DFT results

revPBE gives the B2 RuAl(1 1 0) surface (space group Pm-3m) (8.4 Å thin film) (remark: doubtful: it includes the strain energy of another functional's geometry) a surface formation energy of 2.05 J/m².